Computed values

Compound & Symmetry & observed & Theory & Result \\
\hline
KPO2F2 & Pnma & - & r2SCAN shifted to the HSE06 gap & RI (long-wavelength limit) 1.44; electronic contribution to the dielectric constant 2.09; refractive index n (λ = 589 nm) 1.45; Δn (long-wavelength limit) 0.051; birefringence value (Δn) at λ = 589 nm 0.053; νd 94 \\
HgLiAsCl6 & C2 & - & r2SCAN+rVV10 shifted to the HSE06 gap & RI (long-wavelength limit) 2.03; electronic contribution to the dielectric constant 4.11; refractive index n (λ = 589 nm) 2.11; Δn (long-wavelength limit) 0.163; birefringence value (Δn) at λ = 589 nm 0.190; νd 17 \\
LaP3O9 & C2221 & LaP3O9 (amorphous): refractive index = 1.6 (at 546.06 nm, melt-quenched glass) & r2SCAN shifted to the HSE06 gap & RI (long-wavelength limit) 1.59; electronic contribution to the dielectric constant 2.52; refractive index n (λ = 589 nm) 1.60; Δn (long-wavelength limit) 0.027; birefringence value (Δn) at λ = 589 nm 0.029; νd 83 \\
C18H17ClN2O2 & P-1 & - & r2SCAN+rVV10 shifted to the HSE06 gap & RI (long-wavelength limit) 1.95; electronic contribution to the dielectric constant 3.79; refractive index n (λ = 589 nm) 2.17; Δn (long-wavelength limit) 0.818; birefringence value (Δn) at λ = 589 nm 1.239; direct absorption onset at α = 1 μm⁻¹ 2.60 eV \\
C12H14CaN8 & P21/c & - & r2SCAN+rVV10 shifted to the HSE06 gap & RI (long-wavelength limit) 1.69; electronic contribution to the dielectric constant 2.87; refractive index n (λ = 589 nm) 1.72; Δn (long-wavelength limit) 0.066; birefringence value (Δn) at λ = 589 nm 0.072; νd 35 \\
USbSe4 & C2/m & - & r2SCAN+rVV10 shifted to the HSE06 gap & RI (long-wavelength limit) 3.23; electronic contribution to the dielectric constant 10.4; refractive index n (λ = 589 nm) 3.92; Δn (long-wavelength limit) 0.745; birefringence value (Δn) at λ = 589 nm 1.207; direct absorption onset at α = 1 μm⁻¹ 1.33 eV \\
HgSrK2F8 & P2/m & - & r2SCAN shifted to the HSE06 gap & RI (long-wavelength limit) 1.93; electronic contribution to the dielectric constant 3.73; refractive index n (λ = 589 nm) 1.63; Δn (long-wavelength limit) 0.421; birefringence value (Δn) at λ = 589 nm 0.781; direct absorption onset at α = 1 μm⁻¹ 1.60 eV \\
MgK6H8 & Fm-3m & - & r2SCAN shifted to the HSE06 gap & RI (long-wavelength limit) 1.59; electronic contribution to the dielectric constant 2.52; refractive index n (λ = 589 nm) 1.63; νd 17; direct absorption onset at α = 1 μm⁻¹ 3.79 eV; calculated onset energy in excess of the band gap Eg 0.44 eV \\